intermetallic Co$_{5}$Ni(10$\bar{1}$0) surface in P$\bar{6}$2m, hexagonal, 3.7-Å-thick slab | BEEF-vdW | magnetic moment 1.67 μB per atom
intermetallic Fe$_{2}$Ir$_{3}$Zn in P4/mmm, tetragonal | DFT-r2SCAN | magnetic moment 1.03 μB per atom
SrMnNiAs$_{2}$ (strontium manganese nickel arsenide) in I$\bar{4}$m2, tetragonal, (100) surface, 6.0-Å-thick slab | DFT (LDA) | magnetic moment 0.49 μB per atom
intermetallic CrRh$_{3}$ in Pm$\bar{3}$m, cubic | DFT-PBEsol | magnetic moment 0.28 μB per atom
Ru3Co3Ni2Al4 in P2/m, (100) surface, 6.1 Å film | DFT-r2SCAN | magnetic moment 0.47 μB per atom
intermetallic MoCo$_{2}$Pt(100) surface in I$\bar{4}$m2, tetragonal, 7.3-Å-thick slab | BLYP | magnetic moment 0.52 μB per atom
intermetallic MnFe$_{3}$(0001) surface in P6$_{3}$/mmc, hexagonal, 9.7-Å-thick slab | DFT-PBEsol (remark: doubtful) | magnetic moment 0.27 μB per atom
MnAu8Cu2, (110) film, about 8 Å thick (on the ordered crystal's own axes), with Hg for the outermost Au | DFT-PBEsol | magnetic moment 0.39 μB per atom
MnAsSe(001) surface in P2$_{1}$/c, monoclinic, 8.0-Å-thick slab | DFT (LDA) | magnetic moment 0.36 μB per atom
intermetallic Fe$_{2}$PdNi$_{2}$(100) surface in P4/mbm, tetragonal, 13.5-Å-thick slab | DFT-r2SCAN | magnetic moment 1.60 μB per atom
intermetallic Y$_{3}$Fe$_{4}$Ga$_{4}$(001) surface in I$\bar{4}$3m, cubic, 10.9-Å-thick slab | DFT-r2SCAN | magnetic moment 0.77 μB per atom
titanium trichloride in C2/c, monoclinic, nanosheet, 1L | HSE12s | magnetic moment 0.25 μB per atom